Computed values

* Ta-Nb compound TaNb2, (001) slab, thickness ≈ 10 Å, Hf substituted for the outermost Nb: SCAN+rVV10 electron work function 3.58 eV
* Sr2MnO3F (P4/nmm): PBEsol (remark: not the ground state) bulk modulus B 113 GPa
* yttrium iron germanide (YFe2Ge2) (I4/mmm): r2SCAN D(E) averaged from about 0.4 eV below to about 0.4 eV above EF 0.647 states/eV per atom, spin polarisation near the Fermi level -35.37 %, max. atomic spin moment ms 2.391 μ_B
* Mg-Sn compound MgSn2 (P-62m): SG4 D(E) averaged from about 0.4 eV below to about 0.4 eV above EF 0.526 states/eV per atom
* Ag3In (Pmmn): WC D(E) averaged from about 0.2 eV below to about 0.2 eV above EF 0.312 states/eV per atom
* Fe-Ni compound FeNi6 (I4/mmm): MACE-MPA-0 (machine-learned potential) bulk modulus B 204 GPa
* Sc-Au-Al compound ScAu2Al (Fm-3m), Pb substituting for Al, 1 in every 8 substituted: r2SCAN+rVV10 D(E) averaged from about 0.4 eV below to about 0.4 eV above EF 0.363 states/eV per atom
* Ti-Nb-Mo-Ga compound TiNbMoGa (P4mm), Pb substituting for Ga, 1 in every 8 substituted: HSE06 D(E) averaged from about 0.4 eV below to about 0.4 eV above EF 0.322 states/eV per atom